DFT results

When Ge on Si's site in alpha-quartz SiO2 (P3221) (charge -1, spin 1/2, about C1 symmetry, nucleus: O with 2 Si at 1.61 Å, 3.43 Å from the atom with the most spin) is calculated with DD-PBE0 on HSE06 geometries (remark: a lower, rearranged state exists), the isotropic ¹⁷O hyperfine coupling a is -9.50 MHz, the axial ¹⁷O hyperfine coupling b (A∥ = a + 2b) is -0.99 MHz, the quadrupole coupling eQVzz/h of ¹⁷O is -5.58 MHz and the net spin on the atom (in its Voronoi cell) is 0.021 electrons.